ordered Mg0.5Zn0.5Se [No. 115], substitutional Ni on the Zn site (NiZn), an ordered alloy by HSE06 hybrid DFT (remark: this method missed its lab check on levels) → zero-phonon line (ZPL) for hole capture at q = -1 2.24 eV, reorganization energy for hole capture by the q = -1 defect 0.25 eV, mean phonon energy ħω for hole capture at q = -1 33 meV, lower limit of the Huang-Rhys parameter for hole capture at q = -1 7.6, classical hole capture barrier from the configuration coordinate diagram (initial charge -1) 4.01 eV, emission maximum assuming radiative hole capture by a center of charge -1 1.99 eV